{"formula": "AuI2Rb3", "sg": "No. 71", "xc": "PET-OMAD-S (machine-learned potential)", "remark": "without LO-TO splitting", "maximum zone-center phonon frequency (no LO-TO splitting) [1/cm]": 82}
{"formula": "ordered Ba0.25Sr0.5Ca0.25Te", "sg": "No. 65", "xc": "DFT (r2SCAN)", "lattice parameter a [Å]": 9.501, "b lattice parameter [Å]": 13.43, "length of lattice vector c [Å]": 4.745, "ρ_calc [g/cm^3]": 4.734, "mean NN distance [Å]": 3.301}
{"formula": "Al2NbTi", "sg": "No. 225", "case": "constrained to the TiNbRu2 lattice", "xc": "DFT-PBEsol", "mean NN distance [Å]": 2.679, "mean distance d_avg of the 8 nearest atoms from the Al site [Å]": 2.679}
{"formula": "NbRuIrCu", "sg": "Pmmm", "xc": "DFT (LDA)", "average volume per atom [Å3/atom]": 13.7}
{"formula": "MgPb5Te7Zn", "sg": "No. 160", "xc": "PBEsol+D3", "calculated electronic band gap [eV]": 0.58}
{"formula": "O6PbRuTe", "sg": "No. 149", "case": "biaxially strained by +1% in the (0001) plane", "xc": "DFT (r2SCAN)", "calculated electronic band gap [eV]": 0.34}
{"formula": "Al2BiNaO6", "sg": "No. 146", "xc": "DFT-PBEsol", "remark": "doubtful", "static relative permittivity": 12.7}
{"formula": "ordered In0.25Ga0.25Al0.5N", "sg": "No. 82", "case": "biaxially strained by +3% in the (001) plane", "xc": "DD-r2SCANH", "calculated electronic band gap [eV]": 3.50}
{"formula": "ZrPdCu", "sg": "I4mm", "xc": "PET-MAD-S 1.6 (machine-learned potential)", "lowest optical phonon frequency at Γ (imaginary shown as negative) [1/cm]": 130.9}
{"formula": "Pt2S4Se2Sn", "sg": "No. 156", "case": "under uniaxial strain of +3% in the [1-100] direction", "xc": "HSE06+D3(BJ)", "calculated lowest direct band-gap energy E_dir [eV]": 1.377, "elastic strain energy [meV atom⁻¹]": 8.613, "uniaxial normal stress (compression negative) [GPa]": 4.822}
{"formula": "CuEuFS", "sg": "No. 129", "xc": "DFT (r2SCAN)", "magnetic moment per atom [μB/atom]": 1.75}
{"formula": "ordered Ca2Ta0.5Nb0.5N3", "sg": "No. 5", "xc": "HISS", "electron effective mass m* [m₀]": 0.41}
{"formula": "ordered Ge0.75Si0.25", "sg": "No. 164", "xc": "DFT (r2SCAN)", "formation energy per atom [eV/atom]": 0.02}
{"formula": "BaBr3Cs", "sg": "No. 140", "xc": "DFT-PBEsol", "electron effective mass m* [m₀]": 0.38}
{"formula": "Al2AsInSb2", "sg": "No. 156", "xc": "DFT (r2SCAN)", "lowest optical phonon frequency at Γ (imaginary shown as negative) [1/cm]": 39.91}
{"formula": "AuNO2F6", "sg": "P2/m", "xc": "DFT (LDA)", "remark": "doubtful: it includes the strain energy of another functional's geometry", "formation energy per atom [eV/atom]": -1.00}
{"formula": "CuNTi2Zr", "sg": "No. 123", "xc": "PET-MAD-S 1.6 (machine-learned potential)", "ω_max(Γ) of the simulation cell [1/cm]": 726.2}
{"formula": "CuInNi2", "sg": "No. 123", "xc": "MACE-MPA-0 (machine-learned potential)", "lowest optical phonon frequency at Γ (imaginary shown as negative) [1/cm]": 110.2}
{"formula": "AgAu2In2Sn", "sg": "No. 115", "case": "biaxially strained by -0.75% in the (001) plane", "xc": "PET-OMAD-S (machine-learned potential)", "average volume per atom [Å3/atom]": 22.5}
{"formula": "GaMgSe2Te2Tl", "sg": "No. 5", "case": "+3% shear deformation between [001] and [010]", "xc": "DFT-PBEsol", "lowest optical phonon frequency at Γ (imaginary shown as negative) [1/cm]": 47.16}
{"formula": "KZn2BO3Cl2", "sg": "R32", "case": "+1.5% biaxial strain in the (0001) plane", "xc": "MGGAC", "calculated lowest direct band-gap energy E_dir [eV]": 5.121}
{"formula": "Ca2NiPdZn", "sg": "No. 44", "case": "at a pressure of 20 GPa", "xc": "r2SCAN-L", "average volume per atom [Å3/atom]": 16.6}
{"formula": "KRbAl2Te4", "sg": "P2/m", "xc": "evGW0@r2SCAN", "calculated electronic band gap [eV]": 3.28}
{"formula": "Ag2CdGeCl6", "sg": "R3", "case": "on the lattice of Ag2PbGeCl6", "xc": "DFT-PBEsol", "remark": "without LO-TO splitting", "maximum zone-center phonon frequency (no LO-TO splitting) [1/cm]": 228}
{"formula": "La8Se3O", "sg": "Cm", "xc": "DFT (LDA)", "electronic DOS in a window of about ±0.4 eV centered on the Fermi energy [states/eV per atom]": 1.186}
{"formula": "MgS2SeZn2", "sg": "No. 119", "xc": "SOGGA", "elastic modulus C13 [GPa]": 57.86, "elastic modulus C33 [GPa]": 89.04, "elastic modulus C44 [GPa]": 34.84, "Hill-averaged Poisson ratio": 0.335, "longitudinal sound velocity vl (polycrystalline) [km s⁻¹]": 5.117, "speed of sound (shear waves, polycrystal) [km s⁻¹]": 2.547}
{"formula": "Cd3In3P3S2Se", "sg": "No. 8", "xc": "DFT-PBEsol", "average volume per atom [Å3/atom]": 25.6}
{"formula": "MgWO4", "sg": "Cmcm", "xc": "r2SCAN+rVV10", "calculated electronic band gap [eV]": 5.16, "experiment": "MgWO4 (wolframite, P2/c): band gap 4.06 eV (direct, optical absorption)"}
{"formula": "rutile VO2", "sg": "P42/mnm", "case": "at 4.5 GPa", "xc": "DFT (r2SCAN)", "electronic DOS in a window of about ±0.2 eV centered on the Fermi energy [states/eV per atom]": 0.439, "spin polarisation near the Fermi level [%]": 100, "largest local magnetic moment (spin contribution) [μ_B]": 0.949}
{"formula": "Cd2O6SbY", "sg": "No. 146", "case": "+2.25% shear deformation between [0001] and [11-20]", "xc": "DFT (r2SCAN)", "lowest optical phonon frequency at Γ (imaginary shown as negative) [1/cm]": 89.23}
{"formula": "BaGa2In2", "sg": "No. 139", "case": "at a pressure of 6 GPa", "xc": "DFT-PBEsol", "electronic DOS in a window of about ±0.2 eV centered on the Fermi energy [states/eV per atom]": 0.210}
{"formula": "Cl4GaSeTa", "sg": "No. 5", "xc": "optB88-vdW", "remark": "doubtful", "electron effective mass m* [m₀]": 1.82}